DFT results

Calculations on the reaction H2* → 2 H* on Si-terminated CoSi2(111) with rev-vdW-DF2 (remark: the saddle is mainly another motion than the bond's breaking) yield a H–H distance at the transition state (breaking bond) of 0.77 Å, a magnitude of the imaginary frequency at the transition state in the rigid-slab approximation of 518 cm^-1, a net charge on the adsorbate at the saddle point (Bader partitioning) of -0.01 e and a ZPE correction to E_a,fwd of 0.01 eV. Calculations on the reaction H2* → 2 H* on Mo/Si-terminated tetragonal MoSi2(110) with rev-vdW-DF2 yield a H–H distance at the transition state (breaking bond) of 1.38 Å, a magnitude of the imaginary frequency at the transition state in the rigid-slab approximation of 779 cm^-1, a net charge on the adsorbate at the saddle point (Bader partitioning) of -0.43 e and a ZPE correction to E_a,fwd of -0.10 eV.